oxygen vacancy near the a-HfO2/a-In2O3 interface, 2.0 Å into the amorphous HfO2 from interface 1, total charge 0, reaction: the O vacancy + H2 → 2 H on its cations by r²SCAN+rVV10 + transition-state theory with a kT/h prefactor (remark: one path at one site in one model; the H2 is bound to the site; a lower spin state wasn't relaxed; not checked against measurements) => log10 of the zero-point-corrected reverse rate per second (at 125 °C) -0.4, log10 of the zero-point-corrected reverse rate per second (at 400 °C) 5.2
gaseous RuH2(CO)2, name: dicarbonyldihydridoruthenium by ωB97M-V//ωB97X-D3(BJ) => change in the cation's energy on relaxing from the neutral's geometry (the cation is rearranged) -0.64 eV, change in the anion's energy on relaxing from the neutral's geometry -0.53 eV
Al(CH3)3Cl on Al/Ir-terminated IrAl(110) by rev-vdW-DF2 (remark: this method missed its lab check) => formation energy (against Al(s), CH4(g), HCl(g) and H2(g)) -0.34 eV
reaction Rh(acac)* + H* → Rh* + Hacac* on Si-terminated MnP-type RhSi(011) (axes b < a < c), Hacac: acetylacetone (enol), acac: acetylacetonate by harmonic transition-state theory on rev-vdW-DF2 (remark: this method missed its lab check on barriers; the saddle is only one stage's, and another may be higher; the barrier may be far too high, as the path may not begin at the reactant's lowest pose; DFT didn't follow the whole path) => log10 of the forward rate constant in s⁻¹ (200 °C, per site at unit coverages) -4.3, log10 of the forward rate constant in s⁻¹ (300 °C, per site at unit coverages) -0.9, log10 of the forward rate constant in s⁻¹ (400 °C, per site at unit coverages) 1.4, log10 of the backward rate constant in s⁻¹ (300 °C, per site at unit coverages) 10.8
wurtzite Al0.83Sc0.17N containing 33.3 at.% gallium relative to total cations, stress-free, one quasi-random Al24Ga16Sc8N48 cell by hybrid DFT (HSE06) (remark: the same calculation in r2SCAN+rVV10 missed its lab check) => electromechanical coupling kt² 7.7 %
gas-phase reaction [AlBr3]2 → 2 AlBr3 by a collision-limit estimate on CCSD(T)//PBE0-D3(BJ) (remark: not checked against measurements) => log10 of an upper bound on the high-pressure rate constant in s⁻¹ (200 °C) 5.9, log10 of an upper bound on the high-pressure rate constant in s⁻¹ (300 °C) 8.2, log10 of an upper bound on the high-pressure rate constant in s⁻¹ (400 °C) 9.8
perovskite SrHfO3 with 1 Sc for Hf and 1 Nb for Hf in 8 formula units, lowest arrangement found, stress-free, space group P-1, pseudocubic axes a ≤ b ≤ c by DFT (LDA) (remark: the same calculation in r2SCAN+rVV10 missed its lab check) => soft-mode frequency along a 147 cm-1, soft-mode frequency along b 144 cm-1, soft-mode frequency along c 144 cm-1, soft-mode share of the ionic permittivity along a 0.15, soft-mode share of the ionic permittivity along b 0.13, soft-mode share of the ionic permittivity along c 0.08
amorphous-phase InGaZnO4, O atom (bonded to 2 In and 1 Ga; 3.60 Å from the defect) at interstitial H (charge +1; as a hydroxyl; nearest metals Zn at 2.3 Å, Ga at 2.4 Å, Zn at 2.8 Å, In at 3.0 Å and Ga at 3.1 Å) by LAK on r²SCAN geometries (remark: such values missed their lab check; a learned potential made the glass; the structure isn't a minimum in HSE06; includes a lasting rearrangement of the glass) => quadrupole coupling C_Q of ¹⁷O 3.71 MHz
bare W(110), reaction RuCp2 → Ru(C5H5)* + C5H5* (RuCp2 = bis(cyclopentadienyl)ruthenium), 1.13 nm² cell by rev-vdW-DF2//r²SCAN+rVV10 (remark: r2SCAN+rVV10 missed its lab check on barriers; a higher saddle may lie on the way; crowded by its periodic images) => transition-state energy (relative to the separated reactants) -3.12 eV, largest barrier from a minimum on the path itself 0.54 eV
bixbyite indium sesquioxide, iron substituting for indium (Fe(In)), S6-symmetric In site, neutral, 5 unpaired electrons by hybrid DFT (HSE06) => distance from Fe to O (the 6 nearest O) 2.08 Å, stretching force constant between Fe and O (the 6 nearest O) 1.2 eV/Å²
F-loss channel forming CHCl⁻ in DEA to gaseous CHFCl by ωB97M-V//ωB97X-D3(BJ) (remark: not checked against measurements) => thermochemical threshold energy at 0 K 3.63 eV
the gas-phase reaction NI → N + I by a collision-limit estimate on ωB97M(2)//PBE0-D3(BJ) (remark: not checked against measurements) => log10 of an upper bound on the high-pressure rate constant in s⁻¹ (200 °C) -1.6, log10 of an upper bound on the high-pressure rate constant in s⁻¹ (300 °C) 1.3, log10 of an upper bound on the high-pressure rate constant in s⁻¹ (400 °C) 3.3